Computed values

1. Ba$_{3}$(BO$_{3}$)As (space group P6$_{3}$/mmc): DFT-r2SCAN magnetic moment per atom 0.0 Bohr magnetons per atom
2. Ta3O6N (space group C2/m): DFT-HSE06 theoretical bandgap energy 0.0 eV
3. ZrTa$_{3}$N$_{6}$ (space group P2$_{1}$/m), (30$\bar{1}$) slab: DFT-r2SCAN surface energy per unit area 1.1 J m⁻²
4. Ba$_{3}$Te$_{2}$O$_{9}$ (space group P6$_{3}$/mmc): DD-RSH-CAM with spin-orbit coupling theoretical bandgap energy 6.4 eV